Compound  System  Method  Remark  Result
antipolar o-HfO₂ (010) film (Pbca, freestanding, 2 cation layers thick)  10.0 x 5.2 x 5.0 Å reference cell for hkl, uncovered surfaces  one-shot HSE06 on r2SCAN+rVV10 orbitals and geometries  not checked against measurements; the film left that phase as it relaxed, and what it became depends on the search; the k-mesh can miss a band edge  IP (average of both sides) 9.14 eV; mean electron affinity of the two faces 3.44 eV; calculated band gap (counting any surface states) 5.70 eV
freestanding ZrO₂ membrane with (110) faces and 6 cation layers, derived from the tetragonal P42/nmc polymorph  indexing cell 3.6 Å × 3.6 Å × 5.2 Å, H₂O uptake of 1 per 26 Å² per side  HSE06 on r2SCAN+rVV10 geometries  not checked against measurements; it may have no barrier to the lower form; sensitive to the arrangement of H; only metastable; the k-mesh can miss a band edge  ionization potential (IP) at the face with the higher vacuum level 7.57 eV; E_vac − E_VBM at the surface with the lower E_vac 7.48 eV; electron affinity (E_vac − E_C), higher-E_vac face 2.20 eV; electron affinity relative to the lower of the film's two vacuum levels 2.10 eV; calculated band gap (counting any surface states) 5.37 eV
Pca2_1 Hf₀.₅Zr₀.₅O₂ (110) slab in vacuum (8 cation layers)  c as the polar axis, Hf and Zr alternating plane by plane, each face of the 37 Å² slab cell carrying 1 × (NH instead of O)  r2SCAN+rVV10  the same calculation in HSE06 missed its lab check; sensitive to the arrangement of H; the k-mesh can miss a band edge  ionisation energy from the bulk band edge (mean of both faces) 6.04 eV
isolated slab of 6 cation layers cleaved from bulk rutile GeO₂ (P42/mnm) along the (101) plane  ε_xx = ε_yy = -2%, clean slab  one-shot HSE06 on r2SCAN+rVV10 orbitals and geometries  not checked against measurements; the k-mesh can miss a band edge  IP (average of both sides) 8.83 eV; mean electron affinity of the two faces 5.56 eV; calculated band gap (counting any surface states) 3.28 eV
a free-standing (101) film of 6 cation layers cut from rutile (P42/mnm) TiO2  2×1 cell, with 5 H2O taken up on each face per 50 Å² cell  r2SCAN+rVV10  the same calculation in HSE06 missed its lab check; some molecules are loosely bound and turn easily; sensitive to the arrangement of H; the k-mesh can miss a band edge  ionisation energy from the bulk band edge (face with the higher vacuum level) 6.13 eV; ionization energy from the bulk VBM at the surface with the lower vacuum level 5.86 eV
a free-standing (100) film of 6 cation layers cut from β (C2/m) Ga2O3  indexed on a 12.2 × 3.0 × 5.8 Å cell, 2×1 cell, with 1 NH3 taken up on each face per 35 Å² cell  r2SCAN+rVV10  not checked against measurements; sensitive to the arrangement of H; the k-mesh can miss a band edge  IP (average of both sides) 4.70 eV; mean electron affinity of the two faces 1.77 eV; calculated band gap (counting any surface states) 2.92 eV